Computed values

* orthorhombic Cs2TlTaS4 [Aem2, No. 39], wavelength: 2090: crystal optics for second-harmonic generation (r²SCAN+rVV10's bands, shifted to HSE06's gap) spatial walk-off in the optimum phase-matching direction for SHG of 2090 nm light 3.2 °, Δn(2090 nm) 0.120, minimum phase-matchable second-harmonic wavelength λ_SH 473 nm
* monoclinic Li3AlS3 [C2, No. 5], wavelength: 2090: crystal optics for second-harmonic generation (r²SCAN+rVV10's bands, shifted to HSE06's gap) spatial walk-off in the optimum phase-matching direction for SHG of 2090 nm light 1.3 °, Δn(2090 nm) 0.043, minimum phase-matchable second-harmonic wavelength λ_SH 556 nm
* orthorhombic lithium gallium sulfide (LiGaS2) [Pna2_1, No. 33], wavelength: 2090: crystal optics for second-harmonic generation (r²SCAN's bands, shifted to HSE06's gap) spatial walk-off in the optimum phase-matching direction for SHG of 2090 nm light 1.2 °, Δn(2090 nm) 0.041, minimum phase-matchable second-harmonic wavelength λ_SH 653 nm